Simulation summary

| Compound | Symmetry | measured | Method | Result |
|---|---|---|---|---|
| orthorhombic Ac2RuGa | Amm2, orthorhombic | - | r²SCAN+rVV10 | ΔE_f -0.34 eV per atom |
| anatase-type SnO2 | - | SnO2 (P42/mnm): band gap = 3.6 eV (bulk) | r²SCAN | calculated VBM–CBM gap 2.33 eV |
| orthorhombic RhOF | Pmn2_1, orthorhombic | - | r²SCAN | shear modulus G 61 GPa; E 162 GPa |
| tetragonal Pd2SBr2 | I4_1/amd, tetragonal | - | PBEsol | V/N 28.7 Å³ per atom |
| tetragonal CsZr2Ga2Te2 | I4/mmm, tetragonal | - | r²SCAN+rVV10 | D_calc 6.48 g/cm^3; decomposition energy ΔE_d (compound minus competing phases) 132 meV atom⁻¹; E_coh per atom 4.26 eV per atom; N(E_F) 0.37 per eV per atom |
| triclinic BaSeS | P-1, triclinic | - | HSE06 | calculated minimum vertical gap between the valence and conduction bands 1.99 eV |
| tetragonal MnCo5Ge2 | P4/mmm, tetragonal | - | r²SCAN | V/N 11.5 Å³ per atom |
| palladium Σ = 11 (113) coincidence-site-lattice boundary containing germanium | - | - | Our DFT code (PBE) | boundary energy σ_GB 0.188 J/m2; energy change on solute segregation -0.285 eV per solute; segregation energy of the most weakly bound solute -0.285 eV; grain boundary expansion 0.523 Å |
| SiC: 4H-SiC with 1 C, 1 O and 1 P added, in charge state −1, structure b5e0f6 | - | - | r²SCAN | energy change from the start -0.88 eV |
| doped GaP layer (d = 0.6 µm, N = 1·10¹⁵ cm⁻³) | - | - | VASP (mBJ) | V_(BR) 34.7 V; electric field for a hole ionisation coefficient of 10⁴ cm⁻¹ 0.505 MV/cm |
| rhombohedral Hg2Zr3Te8 | R-3m, rhombohedral | - | r²SCAN+rVV10 | ΔE_f -0.68 eV per atom |
| trigonal LiTm2AsS2 | P-3m1, trigonal | - | HSE06 | ΔE_f -1.92 eV per atom |